Relaxed structures from a DFT study of the ligand transfer F* + Al(CH3)3 → CH3* + AlF(CH3)2, which hands CH3 to a top Sc atom (originally bonded to 5 F) on ScF3(100) at its fivefold site

They can include metastable forms and reference structures, such as a clean host or a free molecule. Learned potentials proposed many of the starting structures, and made any amorphous part.

A slab (AlC3F90H9Sc30), relaxed in r2SCAN+rVV10 with the first 35 atoms held:
133
Lattice="12.7155 0 0 0 12.7155 0 0 0 30" pbc="T T F"
F 8.837 1.39 6.002
F 1.21 3.934 6.002
F 6.298 6.477 6
F 11.379 9.02 6.001
F 3.749 11.561 6.002
Sc 8.912 1.263 7.825
Sc 1.282 3.806 7.824
Sc 6.368 6.349 7.822
Sc 11.455 8.892 7.823
Sc 3.825 11.435 7.824
F 10.866 0.598 7.906
F 0.639 1.844 7.917
F 3.237 3.141 7.907
F 5.725 4.387 7.915
F 8.323 5.684 7.906
F 10.812 6.931 7.918
F 0.694 8.227 7.902
F 3.183 9.474 7.919
F 5.78 10.771 7.904
F 8.268 12.017 7.918
F 4.487 0.663 8.087
F 6.963 1.904 8.101
F 9.573 3.205 8.089
F 12.049 4.447 8.099
F 1.943 5.748 8.091
F 4.419 6.989 8.096
F 7.029 8.292 8.088
F 9.506 9.533 8.1
F 12.117 10.835 8.087
F 1.877 12.076 8.102
Sc 0.005 0.001 8.293
Sc 5.091 2.544 8.293
Sc 10.177 5.087 8.293
Sc 2.548 7.63 8.292
Sc 7.634 10.173 8.293
F 8.984 1.143 10.017
F 1.359 3.731 9.971
F 6.407 6.205 9.966
F 11.485 8.848 10.012
F 3.881 11.327 9.959
F 12.567 0.099 10.201
F 5.009 2.688 10.209
F 10.102 5.196 10.207
F 2.513 7.743 10.209
F 7.618 10.347 10.2
Sc 1.283 3.817 11.923
Sc 6.37 6.353 11.918
F 6.979 8.272 11.869
Sc 3.814 11.446 11.909
F 1.883 12.033 11.902
F 4.401 0.659 12.009
Sc 8.904 1.259 11.994
F 6.973 1.865 11.985
F 9.532 3.183 12.015
F 12.078 4.427 12.009
F 4.446 6.963 12.035
Sc 11.451 8.887 11.992
F 0.672 1.903 12.077
F 1.893 5.734 12.052
F 10.838 6.974 12.142
F 0.664 8.301 12.13
F 9.525 9.509 12.129
F 12.054 10.827 12.143
F 5.724 10.863 12.112
Sc 0.011 0.004 12.221
F 3.189 3.214 12.218
F 5.757 4.448 12.224
F 8.272 5.736 12.195
F 3.228 9.536 12.205
Sc 7.617 10.159 12.241
F 10.827 0.654 12.29
Sc 5.096 2.541 12.272
Sc 10.179 5.074 12.275
Sc 2.553 7.633 12.275
F 8.304 12.056 12.27
F 8.794 1.471 14.034
F 1.172 3.846 14.003
F 6.343 6.552 13.985
F 11.502 8.831 14.047
F 3.727 11.582 13.987
F 0.381 0.068 14.169
F 5.161 2.427 14.229
F 10.24 5.023 14.235
F 2.549 7.546 14.234
F 7.345 9.893 14.154
F 8.193 12.059 15.693
F 10.878 0.668 15.761
F 9.49 9.498 15.813
Sc 1.276 3.829 15.918
Sc 6.35 6.375 15.899
F 12.085 10.848 15.883
Sc 3.796 11.461 15.903
Sc 8.907 1.217 15.99
Sc 11.405 8.921 16.012
F 3.147 3.19 16.082
F 5.753 4.49 16.115
F 8.217 5.733 16.133
F 3.167 9.591 16.096
Sc 0.026 0.016 16.156
F 9.544 3.098 16.246
F 4.477 6.961 16.218
F 10.806 7.036 16.246
F 0.585 8.307 16.217
Sc 7.595 10.161 16.22
F 5.63 10.812 16.248
F 4.417 0.592 16.258
F 7.044 1.84 16.338
F 0.681 1.944 16.308
F 12.131 4.413 16.274
F 1.885 5.673 16.283
Sc 5.108 2.542 16.367
Sc 10.162 5.066 16.383
Sc 2.525 7.643 16.374
F 6.943 8.206 16.387
F 1.944 12.063 16.382
H 9.426 12.352 17.49
H 10.36 9.963 17.76
F 7.958 10.412 18.014
F 12.411 12.573 18.111
H 10.049 1.249 18.158
F 4.969 2.655 18.189
F 10.104 5.074 18.213
F 2.566 7.756 18.202
H 12.165 9.806 18.164
C 9.605 0.267 18.363
C 11.143 9.98 18.526
H 8.685 0.359 18.938
Al 11.09 11.886 19.202
H 10.899 9.213 19.261
C 11.592 12.234 21.047
H 11.724 0.586 21.249
H 12.527 11.735 21.319
H 10.831 11.875 21.746

A slab (AlC3F90H9Sc30), relaxed in r2SCAN+rVV10 with the first 35 atoms held:
133
Lattice="12.7155 0 0 0 12.7155 0 0 0 30" pbc="T T F"
F 8.837 1.39 6.002
F 1.21 3.934 6.002
F 6.298 6.477 6
F 11.379 9.02 6.001
F 3.749 11.561 6.002
Sc 8.912 1.263 7.825
Sc 1.282 3.806 7.824
Sc 6.368 6.349 7.822
Sc 11.455 8.892 7.823
Sc 3.825 11.435 7.824
F 10.866 0.598 7.906
F 0.639 1.844 7.917
F 3.237 3.141 7.907
F 5.725 4.387 7.915
F 8.323 5.684 7.906
F 10.812 6.931 7.918
F 0.694 8.227 7.902
F 3.183 9.474 7.919
F 5.78 10.771 7.904
F 8.268 12.017 7.918
F 4.487 0.663 8.087
F 6.963 1.904 8.101
F 9.573 3.205 8.089
F 12.049 4.447 8.099
F 1.943 5.748 8.091
F 4.419 6.989 8.096
F 7.029 8.292 8.088
F 9.506 9.533 8.1
F 12.117 10.835 8.087
F 1.877 12.076 8.102
Sc 0.005 0.001 8.293
Sc 5.091 2.544 8.293
Sc 10.177 5.087 8.293
Sc 2.548 7.63 8.292
Sc 7.634 10.173 8.293
F 8.976 1.137 10.017
F 1.358 3.738 9.969
F 6.406 6.209 9.968
F 11.482 8.843 10.009
F 3.894 11.319 9.96
F 12.577 0.09 10.202
F 5.01 2.697 10.207
F 10.098 5.19 10.207
F 2.515 7.749 10.21
F 7.615 10.359 10.199
Sc 1.284 3.817 11.923
Sc 6.37 6.351 11.918
F 7.003 8.269 11.871
Sc 3.811 11.446 11.909
F 1.897 12.055 11.898
F 4.434 0.648 11.999
Sc 8.906 1.261 11.996
F 6.981 1.889 11.977
F 9.553 3.174 12.018
F 12.087 4.458 12.015
F 1.923 5.729 12.042
F 4.457 6.989 12.043
Sc 11.452 8.889 11.988
F 0.642 1.918 12.068
F 10.807 6.982 12.135
F 0.653 8.273 12.14
F 9.526 9.532 12.123
F 5.719 10.829 12.123
F 12.073 10.815 12.139
Sc 0.013 0.005 12.244
F 3.183 3.188 12.21
F 5.735 4.459 12.232
F 8.263 5.715 12.192
F 3.205 9.543 12.212
Sc 7.618 10.161 12.218
F 10.813 0.627 12.283
Sc 5.097 2.54 12.268
Sc 10.179 5.074 12.274
Sc 2.553 7.632 12.278
F 8.275 12.06 12.282
F 8.768 1.463 14.037
F 1.194 3.869 13.999
F 6.364 6.575 13.986
F 11.463 8.822 14.041
F 3.765 11.583 13.989
F 0.392 0.075 14.159
F 5.161 2.422 14.222
F 10.223 5.005 14.234
F 2.547 7.544 14.239
F 7.359 9.89 14.164
F 10.866 0.687 15.685
F 12.125 10.822 15.816
F 8.173 12.05 15.758
Sc 1.29 3.833 15.918
Sc 6.361 6.373 15.895
F 9.496 9.576 15.881
Sc 3.795 11.469 15.907
Sc 8.942 1.238 15.993
Sc 11.428 8.94 16.005
F 3.167 3.195 16.09
F 5.755 4.5 16.09
F 8.221 5.735 16.143
F 3.191 9.589 16.085
Sc 0.018 0.025 16.223
F 4.503 6.988 16.215
F 10.785 7.056 16.176
Sc 7.589 10.16 16.151
F 4.469 0.581 16.264
F 7.062 1.862 16.303
F 0.694 1.974 16.294
F 9.561 3.107 16.306
F 12.147 4.45 16.264
F 1.914 5.678 16.3
F 0.585 8.295 16.252
F 5.655 10.798 16.282
Sc 5.123 2.542 16.357
Sc 10.182 5.084 16.38
Sc 2.536 7.646 16.383
F 6.983 8.222 16.386
F 1.98 12.081 16.373
H 9.871 12.525 17.449
H 11.281 10.366 17.791
F 12.329 12.569 18.017
H 10.274 8.845 18.143
F 7.916 10.328 18.107
H 8.251 0.341 18.171
F 5.034 2.659 18.183
F 10.13 5.198 18.207
F 2.623 7.762 18.208
C 9.303 0.08 18.341
C 10.755 9.754 18.532
H 9.83 0.857 18.89
Al 9.269 10.956 19.194
H 11.487 9.455 19.282
C 8.679 10.786 21.039
H 7.735 11.308 21.218
H 8.532 9.743 21.333
H 9.409 11.21 21.736

A slab (AlC3F90H9Sc30), relaxed in r2SCAN+rVV10 with the first 35 atoms held:
133
Lattice="12.7155 0 0 0 12.7155 0 0 0 30" pbc="T T F"
F 8.837 1.39 6.002
F 1.21 3.934 6.002
F 6.298 6.477 6
F 11.379 9.02 6.001
F 3.749 11.561 6.002
Sc 8.912 1.263 7.825
Sc 1.282 3.806 7.824
Sc 6.368 6.349 7.822
Sc 11.455 8.892 7.823
Sc 3.825 11.435 7.824
F 10.866 0.598 7.906
F 0.639 1.844 7.917
F 3.237 3.141 7.907
F 5.725 4.387 7.915
F 8.323 5.684 7.906
F 10.812 6.931 7.918
F 0.694 8.227 7.902
F 3.183 9.474 7.919
F 5.78 10.771 7.904
F 8.268 12.017 7.918
F 4.487 0.663 8.087
F 6.963 1.904 8.101
F 9.573 3.205 8.089
F 12.049 4.447 8.099
F 1.943 5.748 8.091
F 4.419 6.989 8.096
F 7.029 8.292 8.088
F 9.506 9.533 8.1
F 12.117 10.835 8.087
F 1.877 12.076 8.102
Sc 0.005 0.001 8.293
Sc 5.091 2.544 8.293
Sc 10.177 5.087 8.293
Sc 2.548 7.63 8.292
Sc 7.634 10.173 8.293
F 8.998 1.209 10.017
F 1.29 3.708 10.016
F 6.392 6.263 9.969
F 11.523 8.791 9.959
F 3.923 11.313 9.968
F 12.609 0.183 10.198
F 5.036 2.667 10.206
F 10.145 5.139 10.206
F 2.482 7.769 10.209
F 7.534 10.266 10.209
Sc 6.354 6.35 11.923
Sc 11.448 8.905 11.909
F 12.044 10.823 11.939
Sc 3.822 11.438 11.918
F 1.906 12.063 11.875
F 4.456 0.636 12.013
Sc 8.914 1.262 11.996
F 6.994 1.9 12.006
Sc 1.286 3.809 11.994
F 1.876 5.746 11.99
F 4.439 6.973 12.042
F 9.52 9.494 11.997
F 12.065 4.421 12.15
F 8.267 5.738 12.071
F 10.859 6.987 12.076
F 6.968 8.271 12.055
F 8.303 12.058 12.123
F 3.197 3.187 12.152
F 9.534 3.194 12.163
F 5.745 4.447 12.191
Sc 10.173 5.099 12.231
F 0.639 8.309 12.215
F 3.206 9.533 12.199
F 5.723 10.823 12.236
Sc 0.019 12.705 12.236
F 10.831 0.657 12.272
F 0.668 1.896 12.261
Sc 5.099 2.534 12.275
Sc 2.539 7.627 12.273
Sc 7.633 10.169 12.274
F 8.724 1.26 14.042
F 1.37 3.972 14.044
F 6.385 6.411 14.003
F 11.345 8.97 13.991
F 3.679 11.587 13.985
F 0.221 12.333 14.143
F 5.116 2.447 14.234
F 10.043 5.383 14.185
F 2.603 7.514 14.228
F 7.724 10.13 14.234
F 10.828 0.568 15.708
F 0.674 1.861 15.732
F 9.518 3.243 15.833
F 12.044 4.476 15.871
Sc 6.35 6.362 15.921
Sc 11.438 8.908 15.909
Sc 3.808 11.439 15.897
Sc 8.954 1.281 16.002
Sc 1.251 3.776 16.002
F 5.758 4.481 16.127
F 0.583 8.244 16.079
F 3.209 9.553 16.105
F 5.684 10.816 16.099
F 3.129 3.152 16.22
Sc 10.159 5.116 16.179
F 6.989 8.217 16.193
Sc 0.018 12.689 16.204
F 4.454 0.564 16.279
F 7.071 1.903 16.276
F 1.869 5.659 16.299
F 8.223 5.751 16.348
F 4.502 6.954 16.292
F 10.818 7.043 16.334
F 9.586 9.506 16.277
F 12.083 10.724 16.326
F 8.329 12.12 16.272
Sc 5.102 2.526 16.382
Sc 2.533 7.604 16.363
Sc 7.633 10.186 16.377
F 1.967 12.024 16.358
H 10.518 1.709 17.555
H 0.126 2.734 17.672
F 12.512 0.375 17.993
F 10.342 4.786 18.132
H 8.917 2.403 18.188
F 5.107 2.638 18.21
H 0.387 4.504 18.167
F 2.44 7.75 18.187
F 7.525 10.142 18.204
C 9.894 1.958 18.417
C 0.191 3.47 18.479
H 9.777 1.069 19.034
H 0.973 3.146 19.166
Al 11.019 3.446 19.21
C 10.717 3.967 21.059
H 9.665 4.191 21.256
H 11.294 4.852 21.34
H 11.002 3.171 21.753

A slab (CF89H3Sc30), relaxed in r2SCAN+rVV10 with the first 35 atoms held:
123
Lattice="12.7155 0 0 0 12.7155 0 0 0 30" pbc="T T F"
F 8.837 1.39 6.002
F 1.21 3.934 6.002
F 6.298 6.477 6
F 11.379 9.02 6.001
F 3.749 11.561 6.002
Sc 8.912 1.263 7.825
Sc 1.282 3.806 7.824
Sc 6.368 6.349 7.822
Sc 11.455 8.892 7.823
Sc 3.825 11.435 7.824
F 10.866 0.598 7.906
F 0.639 1.844 7.917
F 3.237 3.141 7.907
F 5.725 4.387 7.915
F 8.323 5.684 7.906
F 10.812 6.931 7.918
F 0.694 8.227 7.902
F 3.183 9.474 7.919
F 5.78 10.771 7.904
F 8.268 12.017 7.918
F 4.487 0.663 8.087
F 6.963 1.904 8.101
F 9.573 3.205 8.089
F 12.049 4.447 8.099
F 1.943 5.748 8.091
F 4.419 6.989 8.096
F 7.029 8.292 8.088
F 9.506 9.533 8.1
F 12.117 10.835 8.087
F 1.877 12.076 8.102
Sc 0.005 0.001 8.293
Sc 5.091 2.544 8.293
Sc 10.177 5.087 8.293
Sc 2.548 7.63 8.292
Sc 7.634 10.173 8.293
F 8.963 1.152 9.981
F 1.331 3.701 9.978
F 6.412 6.204 9.978
F 11.522 8.77 9.977
F 3.901 11.328 9.981
F 12.659 0.117 10.209
F 5.03 2.699 10.208
F 10.118 5.261 10.205
F 2.471 7.762 10.211
F 7.535 10.343 10.196
F 6.986 8.282 11.842
F 9.54 3.194 11.896
Sc 1.277 3.802 11.933
Sc 6.372 6.367 11.93
Sc 11.451 8.877 11.929
Sc 3.829 11.445 11.933
F 4.447 0.65 12.01
Sc 8.912 1.268 11.957
F 6.98 1.888 12.017
F 12.077 4.434 12.021
F 1.902 5.726 12.026
F 4.447 6.978 12.011
F 9.534 9.521 11.978
F 12.085 10.791 12.017
F 1.912 12.059 12.003
F 10.82 0.624 12.196
F 0.658 1.894 12.201
F 3.183 3.193 12.174
F 5.747 4.469 12.247
F 8.268 5.741 12.215
F 10.831 6.976 12.215
F 0.64 8.269 12.227
F 3.206 9.538 12.2
Sc 7.637 10.161 12.225
F 5.733 10.826 12.242
F 8.293 12.059 12.151
Sc 5.098 2.553 12.267
Sc 10.171 5.063 12.266
Sc 2.554 7.624 12.271
Sc 0.006 12.697 12.27
F 8.911 1.549 13.969
F 1.224 3.906 14.006
F 6.35 6.656 14.006
F 11.322 8.985 14.002
F 3.767 11.584 14.012
F 5.083 2.482 14.225
F 10.191 4.898 14.223
F 2.634 7.532 14.23
F 7.6 9.683 14.154
F 0.088 12.55 14.224
F 8.156 12.002 14.884
Sc 8.784 0.973 15.874
Sc 1.25 3.782 15.922
Sc 6.41 6.522 15.927
Sc 11.409 8.796 15.908
Sc 3.805 11.491 15.925
F 10.698 0.403 16.024
F 0.628 1.891 16.119
F 5.771 4.602 16.092
F 8.23 5.763 16.125
F 0.58 8.2 16.064
F 3.236 9.59 16.142
Sc 7.723 10.431 16.057
F 6.963 1.739 16.17
F 3.127 3.182 16.185
F 10.78 6.936 16.166
F 5.734 10.887 16.188
F 4.403 0.627 16.301
Sc 5.117 2.618 16.349
F 9.461 2.91 16.285
F 12.1 4.359 16.279
F 1.899 5.648 16.263
F 4.533 7.045 16.309
F 9.557 9.554 16.263
F 12.085 10.638 16.298
F 1.943 12.025 16.309
Sc 10.098 4.879 16.359
Sc 2.548 7.622 16.36
F 7.03 8.393 16.442
Sc 12.668 12.639 16.354
C 8.276 12.005 17.693
H 8.57 0.251 18.148
H 8.999 11.31 18.144
F 12.556 0.056 18.178
F 5.15 2.71 18.178
F 10.044 5.024 18.183
F 2.448 7.75 18.184
H 7.298 11.827 18.169

A slab (AlC3F90H9Sc30), relaxed in r2SCAN+rVV10 with the first 35 atoms held:
133
Lattice="12.7155 0 0 0 12.7155 0 0 0 30" pbc="T T F"
F 8.837 1.39 6.002
F 1.21 3.934 6.002
F 6.298 6.477 6
F 11.379 9.02 6.001
F 3.749 11.561 6.002
Sc 8.912 1.263 7.825
Sc 1.282 3.806 7.824
Sc 6.368 6.349 7.822
Sc 11.455 8.892 7.823
Sc 3.825 11.435 7.824
F 10.866 0.598 7.906
F 0.639 1.844 7.917
F 3.237 3.141 7.907
F 5.725 4.387 7.915
F 8.323 5.684 7.906
F 10.812 6.931 7.918
F 0.694 8.227 7.902
F 3.183 9.474 7.919
F 5.78 10.771 7.904
F 8.268 12.017 7.918
F 4.487 0.663 8.087
F 6.963 1.904 8.101
F 9.573 3.205 8.089
F 12.049 4.447 8.099
F 1.943 5.748 8.091
F 4.419 6.989 8.096
F 7.029 8.292 8.088
F 9.506 9.533 8.1
F 12.117 10.835 8.087
F 1.877 12.076 8.102
Sc 0.005 0.001 8.293
Sc 5.091 2.544 8.293
Sc 10.177 5.087 8.293
Sc 2.548 7.63 8.292
Sc 7.634 10.173 8.293
F 8.956 1.155 9.97
F 1.335 3.657 9.972
F 6.427 6.223 9.97
F 11.532 8.766 9.975
F 3.86 11.318 10.013
F 12.673 0.16 10.207
F 5.013 2.695 10.208
F 10.1 5.232 10.208
F 2.475 7.827 10.199
F 7.572 10.315 10.202
Sc 8.902 1.261 11.924
Sc 1.28 3.808 11.921
F 1.905 5.729 11.867
Sc 6.37 6.346 11.921
Sc 11.452 8.895 11.927
F 4.447 0.646 11.989
F 6.986 1.896 12.002
F 9.529 3.185 11.995
F 12.076 4.431 11.987
F 4.444 6.975 11.989
F 6.999 8.257 11.965
F 9.544 9.517 11.97
F 12.082 10.811 11.977
Sc 3.824 11.433 11.997
F 1.895 12.059 12.052
F 10.807 0.65 12.151
F 3.178 3.194 12.222
F 5.739 4.449 12.208
F 8.268 5.724 12.222
F 10.832 6.99 12.215
Sc 2.545 7.612 12.22
F 0.641 8.263 12.216
F 5.733 10.794 12.199
F 8.285 12.075 12.21
F 0.658 1.916 12.256
Sc 5.089 2.532 12.273
Sc 10.181 5.076 12.268
F 3.193 9.51 12.275
Sc 7.641 10.157 12.27
Sc 0.001 12.712 12.263
F 8.852 1.408 13.992
F 1.235 4.096 13.988
F 6.279 6.517 13.989
F 11.403 9.049 14.006
F 3.82 11.612 14.026
F 5.156 2.446 14.231
F 10.268 4.954 14.223
F 2.506 7.262 14.181
F 7.763 9.973 14.198
F 12.632 12.606 14.209
F 3.151 9.461 15.639
Sc 8.889 1.263 15.908
Sc 1.279 3.848 15.893
Sc 6.366 6.343 15.897
Sc 11.433 8.918 15.922
F 0.653 1.976 15.989
F 8.24 5.72 16.049
F 5.698 10.732 16.041
Sc 3.797 11.389 16.012
F 3.141 3.215 16.1
F 5.755 4.475 16.136
F 10.866 7.019 16.095
F 1.896 12.036 16.083
F 8.274 12.096 16.083
F 10.747 0.632 16.179
F 4.467 6.933 16.228
Sc 2.558 7.629 16.174
F 0.615 8.253 16.187
Sc 0.007 0.018 16.334
F 4.437 0.562 16.277
F 7.042 1.87 16.311
F 9.532 3.118 16.276
F 12.148 4.439 16.311
F 9.585 9.467 16.324
F 12.058 10.76 16.312
Sc 5.077 2.504 16.375
Sc 10.182 5.076 16.359
F 1.901 5.704 16.432
F 6.964 8.17 16.378
Sc 7.615 10.152 16.4
F 3.567 10.793 17.951
F 2.803 8.216 18.069
F 0.065 0.253 18.151
F 4.99 2.673 18.195
F 10.081 5.237 18.18
H 0.451 10.079 18.53
C 7.641 10.381 18.556
H 6.763 10.922 18.93
H 8.529 10.937 18.88
H 7.667 9.413 19.07
Al 2.888 9.666 19.166
C 1.018 10.097 19.467
H 0.853 11.089 19.893
H 5.2 8.98 20.019
H 0.552 9.372 20.141
C 4.265 9.309 20.481
H 4.505 10.199 21.069
H 3.965 8.534 21.192
